Computed values

With BLYP, we obtain for a Pb-for-Mo substitution in γ-molybdenum monocarbide (space group P-6m2) (1 of 18 replaced) (remark: doubtful: it includes the strain energy of another functional's geometry) a substitutional energy of 7.6 eV.